DFT results

## Si(100)-p(2×2) + 1.7 HBr/nm², adsorbed on the bare buckled-dimer surface, surface unit cell of 1.18 nm²
r²SCAN+rVV10 results
remark: this method missed its lab check on level shifts
valence band maximum of the slab relative to vacuum: -5.47 eV
slab EC relative to the vacuum level: -4.75 eV

## clean Si(001)-2×1, strained by −3.0% in its plane, reaction Sb (adatom) + Si (top layer) → Sb (top layer) + Si (adatom) (incorporation of an adatom), 2.22 nm² surface cell
r²SCAN+rVV10 results
remark: its k-points omit Γ, so the gap may be too wide
highest occupied level of the slab (with Sb as an adatom, relative to vacuum): -5.21 eV
lowest unoccupied level of the slab (with Sb as an adatom, relative to vacuum): -4.50 eV
highest occupied level of the slab (with Sb in the top layer, and the Si atom that it displaced as an adatom nearby, relative to vacuum): -5.27 eV
lowest unoccupied level of the slab (with Sb in the top layer, and the Si atom that it displaced as an adatom nearby, relative to vacuum): -4.49 eV

## α-quartz SiO2(0001) with 9.7 geminal silanols per nm², after adsorbing 5.6 HCl per nm², 1.44 nm² cell
r²SCAN+rVV10 results
valence band maximum of the slab relative to vacuum: -7.83 eV
slab EC relative to the vacuum level: -2.32 eV

## aminated monoclinic HfO2(001), with 3.8 bridging NH2 and 3.8 bridging OH per nm², after adsorbing 7.6 HF per nm², 1.05 nm² cell
HSE06//r²SCAN+rVV10 results
remark: a rebuilt layer, which a real surface needn't reach; the starting surface has a lower form
valence band maximum of the slab relative to vacuum: -5.68 eV
slab EC relative to the vacuum level: -0.53 eV

## hydrogen-terminated Si(001)-2×1 surface, reaction GeCl2(g) + H* → GeHCl2* (insertion in a surface bond) at a surface Ge atom next to Ge, 2.36 nm² surface cell
r²SCAN+rVV10 results
remark: its k-points omit Γ, so the gap may be too wide
highest occupied orbital energy E_HOMO of the unreacted slab (vacuum level at zero): -5.38 eV
E_LUMO of the slab vs. vacuum (before the step): -3.39 eV

## H-covered diamond(111), neutral Sn atom on C's site, 0.88 nm² cell
r²SCAN+rVV10 results
remark: includes a rearrangement of the surface; its k-points omit Γ, so the gap may be too wide
highest occupied level of the slab (with Sn in the top atomic layer, relative to vacuum): -3.27 eV
lowest unoccupied level of the slab (with Sn in the top atomic layer, relative to vacuum): -0.56 eV
highest occupied level of the slab (with Sn in the second atomic layer, relative to vacuum): -3.48 eV
lowest unoccupied level of the slab (with Sn in the second atomic layer, relative to vacuum): -0.55 eV

## bare (11-20) face of AlN, reaction GaCH3(g) → GaCH3* (adsorption of a growth species), 1.07 nm² surface cell
r²SCAN+rVV10 results
remark: its k-points omit Γ, so the gap may be too wide
highest occupied level of the slab (before adsorption, relative to vacuum): -6.06 eV
lowest unoccupied level of the slab (before adsorption, relative to vacuum): -2.03 eV
highest occupied level of the slab (with the molecule adsorbed, relative to vacuum): -5.38 eV
lowest unoccupied level of the slab (with the molecule adsorbed, relative to vacuum): -2.27 eV

## initially bare α-Al2O3(0001) with 7.3 × 10¹⁴ O atoms/cm² each replaced by 2 Cl, surface unit cell of 1.37 nm²
HSE06//r²SCAN+rVV10 results
remark: a rebuilt layer, which a real surface needn't reach
valence band maximum of the slab relative to vacuum: -8.96 eV
slab EC relative to the vacuum level: -4.97 eV

## diamond (100) surface, initially bare with (2×1) symmetric dimers, with 7.9 × 10¹⁴ H atoms/cm² adsorbed, surface unit cell of 1.01 nm²
r²SCAN+rVV10 results
remark: r2SCAN+rVV10's magnetism here may be an artefact; this method missed its lab check on level shifts
valence band maximum of the slab relative to vacuum: -5.21 eV
slab EC relative to the vacuum level: -2.88 eV

## monolayer MoS2, with one top S in 16 missing, etch step SOCl2(g) → Cl (on 3 Mo) + SOCl (near the surface, with no covalent bond to it) (SOCl2 breaking its S-Cl bond), 1.40 nm² supercell
r²SCAN+rVV10 results
remark: its k-points omit Γ, so the gap may be too wide
slab valence band maximum (VBM) including surface states, relative to vacuum, before reaction: -6.07 eV
energy of the lowest unoccupied state of the initial slab, referenced to vacuum: -4.85 eV

## a-Si3N4 (NH2 areal density = 4.3 nm⁻², NH areal density = 4.3 nm⁻²), etch step (*N)SiF3 + HCl(g) → *NH + SiClF3(g) (HCl breaking the last Si-N back bond; once the site has reacted with 2 HF), Si site, reactant r(Si-F) = 1.58, 1.58, 1.58 Å and r(Si-N) = 1.67 Å, rupture of the 1.67 Å bond, A_cell = 1.16 nm²
r²SCAN+rVV10 results
remark: its edge-sharing tetrahedra may be unusually reactive; one patch of a glass that a learned potential made; one site of one small amorphous model; the surface is metastable, as it has a lower form
highest occupied eigenvalue of the reacted slab, referenced to the vacuum level, with no gas-phase products present: -4.44 eV
lowest unoccupied energy level of the slab relative to vacuum after the reaction step and removal of any gaseous product: -0.76 eV
post-reaction outward dipole of the simulation cell minus that of the pre-reaction surface (any gas-phase product excluded): 0.45 e Å

## H-terminated Ge(100)-(2×1) (one H per dimer atom), etch step (*Ge)2(*GeH)GeH + HCl(g) → (*Ge)2(*GeH)GeCl + H2(g) (HCl replacing H), 1.28 nm² supercell
r²SCAN+rVV10 results
remark: its k-points omit Γ, so the gap may be too wide
slab valence band maximum (VBM) including surface states, relative to vacuum, before reaction: -4.92 eV
energy of the lowest unoccupied state of the initial slab, referenced to vacuum: -3.54 eV
highest occupied eigenvalue of the reacted slab, referenced to the vacuum level, with no gas-phase products present: -5.22 eV

## H-capped (2×2) InP(001), reaction InCl(g) → InCl* (adsorption of a growth species), one H on each dimer, 1.39 nm² cell
r²SCAN+rVV10 results
remark: its k-points omit Γ, so the gap may be too wide
highest occupied level of the slab (before adsorption, relative to vacuum): -5.05 eV
lowest unoccupied level of the slab (before adsorption, relative to vacuum): -3.59 eV
highest occupied level of the slab (with the molecule adsorbed, relative to vacuum): -4.92 eV
lowest unoccupied level of the slab (with the molecule adsorbed, relative to vacuum): -3.39 eV